| formula | symmetry | method | result |
|---|---|---|---|
| Cu5Fe3O6Cl2 | I-43m | r2SCAN | E_form -0.98 eV/atom |
| YOCl | Pmmn | r²SCAN+D4 | crystal density 3.54 g/cm³ |